With r2SCAN ΔSCF on r2SCAN+rVV10 geometries, we obtain for a surface O atom (bonded to H and 3 In; 0.1 Å above the adsorbate-free surface's top heavy atom) beside reacted HCOOH (split into CHO2 (on In) and H (on O)) on In2O3(111) (bixbyite, clean surface) (θ = 0.56 nm⁻²) (remark: other products may be lower) an EB(O 1s) (adsorbate-free surface E_vac = 0, calibrated to one experimental line) of 537.05 eV, an O 1s core-level shift with respect to the substrate line of 2.11 eV, an initial-state component of the O 1s binding energy shift with respect to the substrate line of 0.91 eV and an O 1s core-level shift from the substrate line (final-state part only) of 1.20 eV.
Calculations on an O atom (neighbours Ga at 1.93 Å (which has 6 O), In at 2.09 Å (5 O), In at 2.12 Å (6 O)) in amorphous In-Ga oxide (In:Ga = 1:1) (defect-free, quenched sample 5, 1 eV broadening, energy scale calibrated to ZnO's measured peak) with LAK with a full core hole on r2SCAN geometries (remark: such values missed their lab check; a learned potential made the glass) yield an O K-edge absorption onset at a cross section of 0.25 Mb of 531.35 eV, a center of gravity of the O K-edge absorption from 528 to 548 eV of 538.36 eV, a X-ray absorption peak energy Ep (O K edge, 1st of 2 peaks) of 533.9 eV and an O K-edge XAS peak position (peak 2 of 2) of 541.1 eV.
With HSE06 on r2SCAN+rVV10 geometries, we obtain for single-layer AlInSSe2 with the α-In2Se3 structure, layer sequence Se–Al–S–In–Se from the bottom (reversed form, fourfold metal above, in the cell of the polar form with fourfold metal below) (remark: not checked against measurements) a computed VBM–CBM gap of 2.31 eV.
With HISS, we obtain for C replacing O near the interface of an amorphous HfO2 layer on amorphous InGaZn4O7 (0.2 Å into the a-HfO2 from interface 1) (remark: one site in one model; shallow levels aren't counted; includes a wider rearrangement of the stack; its depth differs with its charge) an equilibrium trap charge state with EF at Ev of a-InGaZn4O7 of 6 e and a q at EF = E_CBM of amorphous InGaZn4O7 of 4 e.
Calculations on a Zr–Ge defect pair (Zr(Y)–Ge(Y)) in cubic Y2O3 (charge +1, spin 1/2, on the Y site with 6 O at a mean 2.28 Å and the Y site with 6 O at a mean 2.28 Å, about C1 symmetry, nucleus: Zr with 6 O at 2.00 to 2.21 Å, part of the defect, 3.87 Å from the atom with the most spin) with DD-PBE0 on HSE06 geometries (remark: this charge is never the stable one; the isotropic part lacks core polarization) yield a b(⁹¹Zr) (axial hf coupling, A∥ = a + 2b) of 0.21 MHz.
With hybrid DFT (HSE06), we obtain for a substitutional Ag impurity at the Si site in zinc blende Si0.5Ge0.5 (an ordered alloy, charge 0, spin 1/2, about Cs symmetry, nucleus: Si with 4 Ge at 2.37 to 2.41 Å, 2.37 Å from the atom with the most spin, mean of 2 alike) (remark: not the lowest state that a search found; not HSE06's ground state; may be spin-contaminated; sensitive to the k-mesh; rough, as it's sensitive to the k-mesh; the isotropic part lacks core polarization) a smallest-magnitude principal value of the ²⁹Si hyperfine tensor of -1.52 MHz, a ²⁹Si hyperfine parameter A2 (principal values ordered by magnitude) of -2.73 MHz and a ²⁹Si A-tensor eigenvalue of greatest magnitude of -14.6 MHz.
Calculations on the surface reaction WCl(ads) → W(ads) + Cl(ads) on tetragonal WSi2(112) (Si-terminated, I precoverage 4.8 nm⁻²) (lateral cell area: 1.24 nm²) with harmonic transition-state theory on RPBE//rev-vdW-DF2 (remark: the surface itself rearranges; the layer rearranges into a higher form than its reference, and a lower one may exist; the saddle has no imaginary mode on a rigid slab) yield a log₁₀(k_−1/s⁻¹), reverse step, per site with θ = 1 for each reacting adsorbate, T = 300 °C of 9.9.
With DFT (PBEsol), we obtain for Zn in an interstitial position in cubic BAs (F-43m, No. 216) (ground-state configuration along the migration path) (remark: not checked against measurements) an isotropic elastic dipole in charge state +2 with the Fermi level at the VBM (positive for lattice expansion) of 14.2 eV.